DFT results

the bond scission of adsorbed H2O2 that gives OOH* and H* on platinum (111) was studied in rev-vdW-DF2 (remark: this method missed its lab check), where its forward activation barrier from the adsorbed reactant equals 0.54 eV and its TS energy vs. gas-phase reactant equals 0.04 eV.
Within rev-vdW-DF2, the dissociation of adsorbed SiHI2 into adsorbed SiI2 and H on the Cl-covered, Si-terminated Mo3Si(110) surface (4.4 Cl nm⁻²) (1.35 nm² cell) (remark: this method missed its lab check on clean surfaces' barriers; the layer rearranges into a higher form than its reference, and a lower one may exist) is found to have a forward activation barrier from the adsorbed reactant of 0.37 eV.